According to DFT (PBEsol), cubic Co1 Ge1 Hf1 Li1 (space group F-43m, no. 216) (at the lattice parameters of LiHfIrGe) has a mean NN distance of 2.678 Å and a mean distance d_avg of the 8 nearest atoms from the Co site of 2.678 Å.

According to r2SCAN meta-GGA, Ti2Ru2In (space group P4/mbm) (on the lattice of Ti2Ni2In) has a mean NN distance of 2.534 Å and a mean distance d_avg of the 11 nearest atoms from the Ru site of 2.690 Å.

At the DFT (PBEsol) level, Co4Cu3 (space group I4/mmm) (-3% uniaxial strain along [100], other dimensions held) shows a mean NN distance of 2.389 Å, a shortest Cu nearest-neighbour distance of 2.428 Å and a maximum first-shell bond length around copper of 2.503 Å.

At the HSE06+D3 level, trigonal Al1 Ga7 S3 Se5 (space group P3m1, no. 156) (shear strain of +4.5% between the [1-100] and [11-20] directions) shows a mean NN distance of 2.392 Å, a shortest Se nearest-neighbour distance of 2.411 Å and a maximum first-shell bond length around selenium of 2.452 Å.

At the HSE06 hybrid DFT level, rhombohedral Bi1 O6 Sb1 Sr2 (space group R-3, no. 148) (at the lattice parameters of Ca2BiSbO6) shows a mean NN distance of 2.097 Å and a mean distance d_avg of the 6 nearest atoms from the Sr site of 2.629 Å.

According to r2SCAN meta-GGA, Sc4PdPt2Ga (space group R-3m) (+1.5% uniaxial strain along [0001], other dimensions held) has a mean NN distance of 2.841 Å, a shortest Sc nearest-neighbour distance of 2.824 Å and a maximum first-shell bond length around scandium of 3.309 Å.

At the r2SCAN meta-GGA level, rhombohedral Cl1 N1 Sr2 (space group R-3m, no. 166) (at the lattice parameters of Ca2NCl) shows a mean NN distance of 2.587 Å and a mean distance d_avg of the 3 nearest atoms from the Sr site of 2.484 Å.

At the rev-vdW-DF2 level, rhombohedral Hf1 S6 Ta1 V1 (space group R3, no. 146) (at the lattice parameters of VHfTaSe6) shows a mean NN distance of 2.474 Å and a mean distance d_avg of the 3 nearest atoms from the S site of 2.497 Å.

According to HSE06 hybrid DFT, monoclinic Ge1 O2 (space group C2/m, no. 12) (+1% [001] uniaxial strain, lateral dimensions fixed) has a mean NN distance of 1.729 Å, a shortest O nearest-neighbour distance of 1.719 Å and a maximum first-shell bond length around oxygen of 1.747 Å.

According to HSE06 hybrid DFT, monoclinic Cu2 S1 Si1 Te3 Zn1 (space group Pc, no. 7) (at the lattice parameters of Cu2CdSiTe3S) has a mean NN distance of 2.413 Å and a mean distance d_avg of the 4 nearest atoms from the Zn site of 2.675 Å.

According to DFT (PBEsol), Fe5GaCd2 (space group P4/mmm) (on the lattice of Fe5GaAl2) has a mean NN distance of 2.396 Å and a mean distance d_avg of the 8 nearest atoms from the Cd site of 2.475 Å.

At the HSE06+D3 level, γ-GaSe (+1.5% [11-20] uniaxial strain, lateral dimensions fixed) shows a mean NN distance of 2.455 Å, a shortest Se nearest-neighbour distance of 2.460 Å and a maximum first-shell bond length around selenium of 2.470 Å.

At the r2SCAN meta-GGA level, trigonal Cu2 Mo1 Ti3 (space group P-3m1, no. 164) (at the lattice parameters of Ti3MoAl2) shows a mean NN distance of 2.714 Å and a mean distance d_avg of the 14 nearest atoms from the Cu site of 2.938 Å.

According to DFT (PBEsol), Ga4Bi3Sb (space group I4mm) (on the lattice of In4Bi3Sb) has a mean NN distance of 2.933 Å and a mean distance d_avg of the 12 nearest atoms from the Ga site of 3.469 Å.

According to r2SCAN meta-GGA, orthorhombic Al1 Ba4 Zn3 (space group Pmm2, no. 25) (shear strain of +2.25% between the [100] and [001] directions) has a mean NN distance of 2.951 Å, a shortest Zn nearest-neighbour distance of 2.480 Å and a maximum first-shell bond length around zinc of 2.501 Å.

According to DFT (PBEsol), rhombohedral Fe3 Mn1 (space group R-3m, no. 166) (+2.4% [0001] uniaxial strain, lateral dimensions fixed) has a mean NN distance of 2.418 Å, a shortest Fe nearest-neighbour distance of 2.418 Å and a maximum first-shell bond length around iron of 2.447 Å.